Calculated properties

[GGA-PBEsol] Hg4TeSeS2 (No. 42): energy of formation = 0.1 eV per atom
[PBE0@PBE] cubic BZO, pressure: 6 GPa: calculated band gap = 5.8 eV [expt.: BaZrO3 (cubic perovskite, Pm-3m) at ambient pressure: band gap = 5.3 eV]